Calculated properties

formula & theory & remark & result \\
\hline
non-crystalline Ge28Te60Se12 & r²SCAN+rVV10 & a learned potential made the glass & mass per unit volume 5.223 g/cc; modulus of elasticity 19.9 GPa; average coordination number Z 2.61; average distance between bonded atoms 2.623 angstrom; formation energy 0.0151 eV per atom \\
a-Ti62Zn38 & DFT (r2SCAN) & a learned potential made the glass & mass per unit volume 5.641 g/cc; average coordination number Z 12.2; average distance between bonded atoms 2.826 angstrom; formation energy -0.0295 eV per atom \\
non-crystalline 52.3PbO-34.1HfO2-13.6Al2O3 (mol%) & r²SCAN+rVV10 & a learned potential made the glass & mass per unit volume 7.591 g/cc; modulus of elasticity 62.7 GPa; average cation CN 4.93; average distance between bonded atoms 2.171 angstrom; formation energy -2.62 eV per atom \\
non-crystalline 90.5In2O3·9.5ZnO & r²SCAN+rVV10 & a learned potential made the glass & mass per unit volume 6.803 g/cc; modulus of elasticity 104 GPa; average cation CN 5.50; average distance between bonded atoms 2.153 angstrom; formation energy -1.75 eV per atom \\
non-crystalline 53.2La2O3-19.8Al2O3-19.8TiO2-7.2Nb2O5 (mol%) & r²SCAN+rVV10 & a learned potential made the glass & mass per unit volume 5.433 g/cc; modulus of elasticity 91.9 GPa; average cation CN 6.12; average distance between bonded atoms 2.295 angstrom; formation energy -3.54 eV per atom \\
non-crystalline Zr0.91Hf0.09O1.24N0.507 & r²SCAN+rVV10 & a learned potential made the glass & mass per unit volume 5.920 g/cc; modulus of elasticity 140 GPa; average cation CN 6.15; average distance between bonded atoms 2.147 angstrom; formation energy -3.04 eV per atom \\
non-crystalline 83.7SiO2-16.3P2O5 (mol%) & r²SCAN+rVV10 & a learned potential made the glass & mass per unit volume 2.353 g/cc; modulus of elasticity 60.8 GPa; average cation CN 4.04; average distance between bonded atoms 1.602 angstrom; formation energy -2.74 eV per atom \\
non-crystalline 35.2Ta2O5-31TiO2-28.2GeO2-5.6Nb2O5 (mol%) & r²SCAN+rVV10 & a learned potential made the glass & mass per unit volume 5.798 g/cc; modulus of elasticity 76.2 GPa; average cation CN 5.17; average distance between bonded atoms 1.905 angstrom; formation energy -2.80 eV per atom \\
a-Fe52Co29Zr14Ta5 & DFT (r2SCAN) & a learned potential made the glass & mass per unit volume 8.409 g/cc; average coordination number Z 12.5; average distance between bonded atoms 2.669 angstrom; formation energy 0.0254 eV per atom \\
non-crystalline Al0.7Si0.3O1.004N0.43 & r²SCAN+rVV10 & a learned potential made the glass & mass per unit volume 3.032 g/cc; modulus of elasticity 163 GPa; average cation CN 4.27; average distance between bonded atoms 1.789 angstrom; formation energy -2.51 eV per atom \\
a-Fe63Co21Zr9B7 & DFT (r2SCAN) & a learned potential made the glass & mass per unit volume 7.644 g/cc; average coordination number Z 12.4; average distance between bonded atoms 2.596 angstrom; formation energy 0.0304 eV per atom \\
non-crystalline Sn11In7S76Te6 & r²SCAN+rVV10 & a learned potential made the glass & mass per unit volume 3.329 g/cc; modulus of elasticity 20.5 GPa; average coordination number Z 2.71; average distance between bonded atoms 2.407 angstrom; formation energy -0.143 eV per atom \\
non-crystalline As50Ge17Se33 & r²SCAN+rVV10 & a learned potential made the glass & mass per unit volume 4.592 g/cc; modulus of elasticity 23.4 GPa; average coordination number Z 2.84; average distance between bonded atoms 2.450 angstrom; formation energy -0.0140 eV per atom \\
non-crystalline 36.2In2O3·21.3Ga2O3·42.5ZnO & r²SCAN+rVV10 & a learned potential made the glass & mass per unit volume 6.186 g/cc; modulus of elasticity 110 GPa; average cation CN 4.97; average distance between bonded atoms 2.056 angstrom; formation energy -1.79 eV per atom \\
amorphous Si55Ca45 oxynitride with 55% N & r²SCAN+rVV10 & a learned potential made the glass & mass per unit volume 2.966 g/cc; modulus of elasticity 119 GPa; average cation CN 4.92; average distance between bonded atoms 2.118 angstrom; formation energy -2.14 eV per atom \\
non-crystalline As39Si17Sb11Se33 & r²SCAN+rVV10 & a learned potential made the glass & mass per unit volume 4.243 g/cc; modulus of elasticity 18.5 GPa; average coordination number Z 2.84; average distance between bonded atoms 2.450 angstrom; formation energy -0.107 eV per atom \\
non-crystalline 87.2HfO2-6.4La2O3-6.4SiO2 (mol%) & r²SCAN+rVV10 & a learned potential made the glass & mass per unit volume 8.565 g/cc; modulus of elasticity 130 GPa; average cation CN 6.29; average distance between bonded atoms 2.139 angstrom; formation energy -3.70 eV per atom \\
non-crystalline Ge27Ag20Ga19Se34 & r²SCAN+rVV10 & a learned potential made the glass & mass per unit volume 5.904 g/cc; modulus of elasticity 47.5 GPa; average coordination number Z 4.48; average distance between bonded atoms 2.608 angstrom \\
non-crystalline Si0.86B0.14O1.219N0.474 & r²SCAN+rVV10 & a learned potential made the glass & mass per unit volume 2.397 g/cc; modulus of elasticity 93.7 GPa; average cation CN 3.86; average distance between bonded atoms 1.635 angstrom; formation energy -2.28 eV per atom \\
non-crystalline 29La2O3-40TiO2-31WO3 (mol%) & r²SCAN+rVV10 & a learned potential made the glass & mass per unit volume 5.966 g/cc; modulus of elasticity 82.6 GPa; average cation CN 6.43; average distance between bonded atoms 2.232 angstrom; formation energy -3.26 eV per atom \\
non-crystalline 90TiO2·10SiO2 & r²SCAN+rVV10 & a learned potential made the glass & mass per unit volume 3.742 g/cc; modulus of elasticity 121 GPa; average cation CN 5.39; average distance between bonded atoms 1.906 angstrom; formation energy -3.24 eV per atom \\
amorphous Co71Si17B12 & DFT (r2SCAN) & a learned potential made the glass & mass per unit volume 7.756 g/cc; average coordination number Z 12.0; average distance between bonded atoms 2.437 angstrom; formation energy -0.0878 eV per atom \\
non-crystalline Hf0.59Y0.23Zr0.11Si0.07O1.515N0.247 & r²SCAN+rVV10 & a learned potential made the glass & mass per unit volume 7.776 g/cc; modulus of elasticity 139 GPa; average cation CN 6.16; average distance between bonded atoms 2.155 angstrom; formation energy -3.40 eV per atom \\
non-crystalline Ge35Sb26Se39 & r²SCAN+rVV10 & a learned potential made the glass & mass per unit volume 5.203 g/cc; modulus of elasticity 32.9 GPa; average coordination number Z 3.00; average distance between bonded atoms 2.573 angstrom; formation energy -0.0582 eV per atom \\